DFT results

1. a shorted capacitor of polar (Pca21) Hf0.5Zr0.5O2 (001) between V(110) electrodes, 8 cation planes thick, ordered alloy, bcc V strained to fit the film, abrupt single-domain model, polarization counted from cubic fluorite, polarized from bottom to top, with one O moved from the film's outermost layer into the electrode at the top interface, one per 79 Å², neutral cell: spin-polarized r²SCAN+rVV10 on geometries relaxed without spin (remark: the same calculation in r2SCAN+rVV10 missed its lab check) energy with that O displaced into the electrode, relative to leaving it in place 0.54 eV